1. BaMn2Ge2(100) surface [I4/mmm], 6.0 Å thick film: HSEsol calculated band gap E_g 0.00 eV
2. PbVO3Cl [Pnma], point defect Vac_O× (2-fold site), 48-atom host supercell: LDA+U net spin magnetisation per cell 2 μB, maximum local spin moment 0.514 μB
3. Y4Ge2N [I4/mmm], point defect As_Ge, on 1 of 10 sublattice sites: LDA D(E) averaged from about 0.4 eV below to about 0.4 eV above E_F 0.621 states/eV per atom
4. Ag19PdCu12 [R3m]: r2SCAN+SOC D(E) averaged from about 0.4 eV below to about 0.4 eV above E_F 0.267 states/eV per atom